Simulation summary

Formula, Space group, System, Functional, Remark, Pair binding energy (positive when binding is favorable) [eV]
ruthenium, "P63/mmc, hexagonal", "pair of substitutional Ti and S atoms on the Ru sublattice, 96-site supercell, pair separation 3.75 Å, lattice-site separation 4.27 Å, 3 common host neighbors", PBEsol on rescaled r²SCAN geometries, the same calculation in r2SCAN missed its lab check on indium's pairs in Cu and Ag, -0.054
molybdenum, "Im-3m, cubic", "Si_Mo–F_Mo pair (with F off-center), 108-site supercell, pair separation 3.34 Å, lattice-site separation 2.73 Å, 1 common host neighbor, F coordinated by 5 Mo", PBEsol on rescaled r²SCAN geometries, the same calculation in r2SCAN missed its lab check on indium's pairs in Cu and Ag; may include binding to the vacancy beside F, 0.120
cobalt, "Fm-3m, cubic", "substitutional-interstitial Mn-H pair (Mn on the Co site), separated by 1.84 Å, 4 host atoms adjacent to both, 5 Co around H, 108-site supercell", RPBE on rescaled r²SCAN geometries, not checked against measurements, 0.063